RuCoGeSi (space group P2_1) was studied in DFT (LDA) (remark: doubtful: it includes the strain energy of another functional's geometry), where its formation energy equals -0.43 eV/atom. Na2YAuF6 (space group Fm-3m) was studied in DFT-PBE, where its formation energy equals -2.53 eV/atom. W2P (space group I4_1/amd) was studied in PET-OMat-S (machine-learned potential), where its formation energy equals 0.43 eV/atom. Within DFT (LDA), SnZrBa2O6 (space group P4/mmm) is found to have a formation energy of -3.15 eV/atom. ZrHfCa2O6 (space group Fm-3m) was studied in DFT-PBE (remark: doubtful: it includes the strain energy of another functional's geometry), where its formation energy equals -3.22 eV/atom. Within PET-OMAD-S (machine-learned potential), Zn3Mg2S4Se (space group R3m) is found to have a formation energy of -1.02 eV/atom. SnCa2GeF8 (space group P4mm) was studied in DFT (LDA) (remark: doubtful: it includes the strain energy of another functional's geometry), where its formation energy equals -3.22 eV/atom. Within RPBE, BaMgF2Cl2 (space group Cm) is found to have a formation energy of -2.98 eV/atom.